DFT results

Crystal & System & Method & Remark & Result \\
\hline
bare m-HfO2(-111) surface & N atom (bonded to 3 C, and to Hf of the surface) of intact adsorbed NMe3, coverage 0.76 × 10¹⁴ cm⁻² & PBEsol ΔSCF on r²SCAN+rVV10 geometries & not checked against measurements & core-level N 1s binding-energy shift (relative to N bonded to 3 C in gaseous NMe3) 0.73 eV \\
bare (10-10) facet of hexagonal wurtzite ZnO & N atom (in FN; bonded to F, and to O of the surface) of reacted NF3 (split into FN (on O) and 2 × F (on Zn)), coverage 0.75 × 10¹⁴ cm⁻² & r²SCAN ΔSCF on r²SCAN+rVV10 geometries & not checked against measurements; other products may be lower; less sure, as electrons probably drifted into a level that the hole pulls down; functionals disagree widely & XPS chemical shift of N 1s vs. N bonded to 3 F in NF3(g) -6.40 eV; N 1s final-state shift (screening part only) vs. N bonded to 3 F in NF3(g) -4.88 eV \\